First-principles data

r²SCAN predicts that an O vacancy with added H near the interface of amorphous SiO2 on amorphous InGaZnO4 (model 2) (3.2 Å into the amorphous InGaZnO4 from interface 1) (remark: one site in one model; a nearby site is lower; a lower state of another sort isn't counted; a lower structure may be missing; the passivant doesn't stay bonded at the defect; includes a wider rearrangement of the stack; not checked against measurements) has an energy required to remove the H atom to a free neutral atom at fixed defect charge +2 of 3.07 eV.

r²SCAN predicts that gallium substituting for indium together with added hydrogen near the amorphous HfO2/amorphous In2O3 interface (3.1 Å into the amorphous In2O3 from interface 1) (remark: one site in one model; not checked against measurements) has an energy required to remove the H atom to a free neutral atom at fixed defect charge +2 of 3.85 eV, an energy required to remove the H atom to a free neutral atom at fixed defect charge +1 of 4.85 eV, a binding energy with respect to atomic H (positive = exothermic binding) at E_F = E_V of amorphous In2O3 of 4.92 eV, a H binding energy with E_F at midgap of a-In2O3 (free-atom reference, positive = bound) of 4.36 eV and a dissociation energy for release of a free H atom, E_F = E_CBM of a-In2O3 of 4.16 eV.